## Mo3S4Se2, ultrathin sheet
r2SCAN+D3(BJ) results
remark: doubtful
ionisation energy: 5.7 eV

## AlCl3, Ge substituting for Al in a sheet, 25% Ge
DFT (PBE) results
ionisation energy: 6.3 eV

## InGaPAs in R3m, neutral indium on the arsenic site (In(As)), 28-atom cell, from the pure elements
DFT (PBE) results
formation enthalpy: 2.4 eV

## InGaAlN3 in Cm
DFT (PBEsol) results
minimum nearest-neighbour distance: 1.879 Å

## WC-type MoN, (11-20) surface plane, 7.2 Å film
PBE+rVV10L results
computed bandgap energy: 0.0 eV
expt.: bulk MoN (phase not stated): band gap = 0 eV (a metal, no gap)

## Hf2S2TeSe, sheet
RPBE results
remark: doubtful: it includes the strain energy of another functional's geometry
E_mix (reference: HfSSe and HfSTe sheets of the same type): 2.461 meV/atom

## Mg3Li2Au in P-3m1, (10-10) surface plane, 12.0 Å film
DFT (PBEsol) results
work function Φ: 3.2 eV

## Ga2NP in P3m1, neutral P vacancy (site 1 of 2), 32-atom cell
r2SCAN meta-GGA results
remark: doubtful
net spin magnetization integrated over the cell: 0.389 Bohr magnetons
largest atomic spin magnetic moment: 0.046 Bohr magnetons

## ordered Sn0.5Si0.5O2 in P2
RPBE results
computed widest gap in the density of states around E_F: 2.875 eV
computed energy gap between occupied and unoccupied states: 2.875 eV

## LiIn3 in Pm-3m
DFT (PBEsol) results
computed bandgap energy: 0.0 eV

## TiSiC2 in R3m, boron-for-carbon substitution (B(C)) (next to 1 Si and 3 Ti), 1 in 14
DFT (PBE) results
largest atomic spin magnetic moment: 0.427 Bohr magnetons

## ordered Ge0.5Si0.5O2 in P21/c
PET-OMAD-S (machine-learned potential) results
average volume per atom: 9 A^3/atom